Compound  Symmetry  System  Theory  Remark  Result
ordered Cd0.5Zn0.5SnO3  R3, rhombohedral  R3 ordering, 54% unlike pairs  r2SCAN+rVV10  -  hole mass (harmonic mean over directions) 1.300 m_e; energy relative to the R3 order with 46% unlike pairs 44.33 meV/atom
BiLa2MgO6  R-3, rhombohedral  -  PBEsol  -  density of states within about 0.2 eV of the Fermi level 0.442 states/eV per atom
Ge3Si3N8  P-6  +2.4% biaxial strain in the (0001) plane  PBEsol  without LO-TO splitting  highest zone-center phonon frequency 931 cm⁻¹
Si5GeN8  Pm  +3% biaxial strain in the (001) plane, other dimensions held  LDA  -  mean electron effective mass 0.51 electron masses